We ran PBEsol on the band of the symmetric Mo-C stretch of C bonded to Mo and O (one mode per cell) at the reacting site after the step Mo(CO)6 → Mo(CO)5* + CO* on bare W(110) surface (1.1 nm² cell) (remark: the product may have lower forms) and found that its average length of the stretching bonds is 2.017 Å.
When atomic N on PF$_{3}$-precovered Mo(110) (3.6 PF$_{3}$/nm²) (1.12 nm² cell) is calculated with r2SCAN+rVV10//rev-vdW-DF2 (remark: the same calculation in rev-vdW-DF2 missed its lab check on clean surfaces), the E$_{f}$ (vs. NH$_{3}$(g), H$_{2}$(g)) is -0.89 eV and the adsorption energy relative to that on the clean surface (positive = destabilized) is 0.06 eV.
We ran HSE06 on a pair made of a N-on-O substitution and a vacancy on the Ga sublattice (N$_\text{O}$–V$_\text{Ga}$) in β-Ga$_{2}$O$_{3}$ (on the Ga site with 4 O neighbours at a mean 1.84 Å and the O site with 3 Ga neighbours at a mean 1.87 Å, net spin 2 μB at charge 0 and 1 μB at charge -1) (remark: one charge is never the lowest (negative U); the host also self-traps holes; such energies were too low in their lab check) and found that its vertical luminescence energy for valence-band hole capture, initial defect charge -1 is 1.34 eV.
When a pair made of a Be-on-Ga substitution and a Ca-on-Ga substitution (Be$_\text{Ga}$–Ca$_\text{Ga}$) in GaN (net spin 1 μB at charge +1 and 0 μB at charge 0) is calculated with HISS (remark: the carrier changes its orbital on the way; from an extrapolated curve; such barriers missed their lab check, and real ones can be far lower), the classical hole trapping barrier from configuration-coordinate potential energy curves, defect charge 0 before capture is 0.03 eV.
When the reaction NiCp(NO)* → Ni(NO)* + (Cp)* on Si-terminated NiSi2(111) precovered with 5.2 I per nm² (1.15 nm² cell) is calculated with r2SCAN+rVV10//rev-vdW-DF2 (remark: the same calculation in rev-vdW-DF2 missed its lab check on clean surfaces' barriers), the E$_{TS}$ − E(gas-phase reactant) is -0.17 eV.
When an O vacancy near the interface of amorphous Al2O3 on bixbyite In2O3(001) (5.1 Å into the amorphous Al2O3 from interface 2, at a site bonded to 3 Al, Fermi level at the VBM of bixbyite In2O3, against O2 molecules) is calculated with HISS (remark: one site in one model; a nearby site is lower; a lower state of another sort isn't counted; the defect moves or rebonds away from this site; a lower structure may be missing; not checked against measurements), the defect formation energy E$_{f}$ for q = +2 is -2.37 eV.
When an In atom (bonded to 6 O at 2.07 to 2.50 Å) in amorphous oxide with a metal composition of In:Ga:Zn = 3:2:1 (defect-free, quenched sample 6) is calculated with LAK on r2SCAN geometries (remark: such values missed their lab check, which had only other elements; a learned potential made the glass), the ¹¹⁵In quadrupole coupling C_Q (eQV_zz/h) is -254 MHz.
When a Zn atom (bonded to 4 O; 2.46 Å from the defect) at interstitial H (charge +1; as a hydroxyl; nearest metals Zn at 2.5 Å, Zn at 2.5 Å, Ga at 2.7 Å, Zn at 2.9 Å and Zn at 3.3 Å) in amorphous GaZnO_x (Ga/Zn = 1/5) is calculated with LAK on r2SCAN geometries (remark: such values missed their lab check; a learned potential made the glass), the QCC C_Q for Zn-67 is -14.4 MHz.
When a pair made of a La-on-Hf substitution and a vacancy on the O sublattice (La$_\text{Hf}$–V$_\text{O}$) in HfO$_{2}$ in Pca2$_{1}$ (charge 0, spin 1/2, on the O site with 3 Hf at a mean 2.10 Å, about C1 symmetry, nucleus: O with 4 Hf at 2.09 to 2.32 Å, 2.2 Å from the atom with the most spin) is calculated with HSE06 (remark: the electron may be partly the host's own), the a$_{iso}$(¹⁷O) is -18.6 MHz, the anisotropic ¹⁷O hyperfine coupling constant b (A∥ = a + 2b) is -5.47 MHz, the ¹⁷O nuclear quadrupole coupling e²Qq/h is -0.89 MHz, the η is 0.89, the Voronoi atomic spin population ρ is 0.086 electrons and the s-projected spin magnetization within the atom's PAW sphere is 0.002 electrons.
We ran PBEsol on platinum atoms randomly occupying titanium lattice sites in TiSi$_{2}$ in Fddd (11.9 per 100 lattice sites, or 36% of the Ti sites) (remark: many defects may have changed form on relaxing; a cell changed shape, which a film might not allow) and found that its minimum interatomic distance r$_{min}$ for Pt-Pt pairs is 2.86 Å, its minimum Pt–Ti nearest-neighbor distance is 2.77 Å, its minimum Pt–Si nearest-neighbor distance is 2.32 Å, its minimum interatomic distance r$_{min}$ for Ti-Ti pairs is 3.05 Å, its minimum Ti–Si nearest-neighbor distance is 2.42 Å and its minimum interatomic distance r$_{min}$ for Si-Si pairs is 2.33 Å.
When diffusion of the Si vacancy along the coincidence interface of Si-terminated NiSi2(111) with N-terminated TiN(111) (matched at 7:12 surface cells, rotated by 10.9°, TiN strained by -2.8% and -2.8%) is calculated with RPBE (remark: the same calculation in r2SCAN missed its lab check; an idealized interface), the segregation energy relative to the same defect in bulk NiSi$_{2}$ (negative = favourable) is -0.22 eV.
When Ru adatom on Ru(1 ML)/Pt(111), pseudomorphic is calculated with r2SCAN+rVV10 (remark: this method missed its lab check on metal adatoms; the slab's magnetism may be an artefact; the added element's arrangement is assumed), the adsorption energy relative to the free atom (negative = bound) is -6.284 eV.
When the reaction CH$_{3}$C(O)CHC(CH$_{2}$)O* → CH$_{3}$C(O)CHCCH$_{2}$* + O* on Si-terminated IrSi(011) (axes b < a < c) precovered with 15.3 Si per nm² (1.57 nm² cell) is calculated with optB88-vdW//rev-vdW-DF2 (remark: the same calculation in rev-vdW-DF2 missed its lab check on clean surfaces' barriers; the barrier may be too high, as the path starts above the reactants' lowest state; the surface itself rearranges; the layer is metastable), the E$_{TS}$(covered) − E$_{TS}$(clean), both relative to the gas phase is -0.43 eV.
We ran HSE06 on an O vacancy (charge +1; the missing O was bonded to 3 Ga; nearest metals Ga at 1.7 Å, Ga at 1.7 Å, Ga at 1.9 Å, Ga at 3.2 Å and Zn at 3.3 Å) in amorphous GaZnO_x (Ga/Zn = 5/1) (remark: not checked against measurements; a learned potential made the glass) and found that its relative energy referenced to the average of the two adjacent charge states (if positive, not stable at any Fermi level) is 1.03 eV.
We ran PBEsol (partly with r2SCAN force constants) + T-matrix and Boltzmann transport on a B interstitial defect (B$_\text{i}$) in GaAs (charge -1, no free-carrier scattering, 1e20 defects/cm³) (remark: the same calculation in r2SCAN missed its lab check on dopants that give free carriers; the defect's scattering is probably a little low; from a small supercell, whose images affect the defect strongly) and found that its average inverse relaxation time for phonon-defect scattering at 0.5 THz (force-constant change ΔK only) is 0.36 ns⁻¹, its average inverse relaxation time for phonon-defect scattering at 1 THz (force-constant change ΔK only) is 11 ns⁻¹, its average inverse relaxation time for phonon-defect scattering at 1.5 THz (force-constant change ΔK only) is 92 ns⁻¹, its average inverse relaxation time for phonon-defect scattering at 2 THz (force-constant change ΔK only) is 100 ns⁻¹, its average inverse relaxation time for phonon-defect scattering at 3 THz (force-constant change ΔK only) is 110 ns⁻¹ and its average inverse relaxation time for phonon-defect scattering at 4 THz (force-constant change ΔK only) is 50 ns⁻¹.
When a pair made of a Hf-on-Al substitution and a N self-interstitial (Hf$_\text{Al}$–N$_\text{i}$) in AlN (charge 0) is calculated with r²SCAN, the Bader charge of one N atom 2.8 Å from the defect center is -2.23 e, the Bader charge of one Al atom 2.9 Å from the defect center is 2.40 e, the Bader charge of one Al atom 3.0 Å from the defect center is 2.39 e, the average Bader charge of 2 N atoms 3.1 Å from the defect center is -2.38 e, the Bader charge of one N atom 3.5 Å from the defect center is -2.39 e and the Bader charge of one Al atom 3.6 Å from the defect center is 2.40 e.
When a pair made of a Mg-on-B substitution and an O-on-N substitution (Mg$_\text{B}$–O$_\text{N}$) in h-BN (at the measured lattice, charge -1, spin 1/2, about Cs symmetry, nucleus: B with 3 N at 1.48 to 1.51 Å, with the most spin) is calculated with r2SCAN on HSE06 geometries, the C$_{Q}$(¹¹B) is 0.91 MHz and the Voronoi atomic spin population ρ is 0.412 electrons.
When zinc blende ZnO with S on 2.08% of the anion sites (stress-free, Zn48O47S cell) is calculated with HSE06 on r2SCAN+rVV10 geometries (remark: not checked against measurements), the highest occupied level relative to that of the wurtzite phase, aligned at the anions is -0.03 eV and the conduction band edge position relative to the wurtzite conduction band edge, aligned at the anions is -0.11 eV.
When the reaction O-H* + SiMe3(NHSiMe3) + H2O → O-SiMe3* + SiMe3(NH2) + H2O (first ligand exchange) on OH-terminated α-cristobalite SiO$_{2}$(101) with 4.9 OH nm⁻² as single silanols (1.63 nm² cell) is calculated with HSE06-D3(BJ)//r2SCAN+rVV10 (remark: r2SCAN+rVV10 missed its lab check on barriers; a lower path may exist), the reaction barrier with respect to the adsorbed initial state is 1.03 eV, the barrier height measured from the separated reactants is -0.60 eV, the E(TS) − E(adsorbed products) is 1.79 eV and the overall activation energy (maximum energy increase from any state to any later state, including desorption) is 1.59 eV.
When the gas-phase protolysis Cu(iPr-amd) + HI → CuI + HiPr-amd (HiPr-amd: N,N'-diisopropylacetamidine, iPr-amd: N,N'-diisopropylacetamidinate) is calculated with ωB97X-D3(BJ), the entropy change of the reaction at 298 K and 1 bar is 20.0 J/(mol K).
When an O atom (bonded to 4 In at 2.12 to 2.24 Å) in amorphous In-Ga oxide (In:Ga = 3:1) (defect-free, quenched sample 6) is calculated with LAK on r2SCAN geometries (remark: such values missed their lab check; a learned potential made the glass; the sign means little, as η is near 1), the C_Q (e²qQ/h) of ¹⁷O is 1.28 MHz.
We ran harmonic transition-state theory on optB88-vdW//rev-vdW-DF2 on the reaction SiHCl3* → SiCl3* + H* on Si-terminated TaSi2(10-12) precovered with 6.5 I per nm² (1.53 nm² cell) (remark: the same calculation in rev-vdW-DF2 missed its lab check on clean surfaces' barriers; the surface itself rearranges; an adsorbed state may be short-lived; the barrier may be too high, as the path starts above the reactants' lowest state; the layer rearranges into a higher form than its reference, and a lower one may exist; the search may have missed a lower arrangement of the layer; may be too fast, as any rise to the separated fragments isn't counted) and found that its log10 k$_{fwd}$ (s⁻¹) at 200 °C is -21.5, its log10 k$_{fwd}$ (s⁻¹) at 300 °C is -15.7 and its log10 k$_{fwd}$ (s⁻¹) at 400 °C is -11.7.
We ran HSE06 on N-vacancy defect near the interface between SiO$_{2}$ and GaN(1$\bar{1}$00) (0.5 Å into the GaN from interface 1, at a site bonded to 3 Ga + 1 Si, Fermi level at the VBM of GaN, against N2 molecules) (remark: one site in one model; includes a wider rearrangement of the stack; the carrier is trapped on other atoms nearby; not checked against measurements) and found that its defect formation energy E$_{f}$ for q = 0 is 3.85 eV.
We ran PBEsol on r2SCAN+rVV10 geometries on a freestanding (001)-oriented Hf$_{0.5}$Zr$_{0.5}$O$_{2}$ thin film 6 cation layers thick, cut from the ferroelectric orthorhombic Pca2_1 phase (polar axis c, Hf and Zr in alternate planes, 1×2 cell, with 2 × (OH⁻ added on the positive face and H⁺ added on the negative face), doped with 2 Dy for Hf and 1 O vacancy per 53 Å² cell, dopants in the outermost cation layer at the polarization's negative face) (remark: not checked against measurements; includes a lasting rearrangement of the host) and found that its E$_{sol}$(Dy) per Dy, bixbyite Dy$_{2}$O$_{3}$ absorbed, monoclinic HfO$_{2}$ expelled is -0.390 eV per Dy.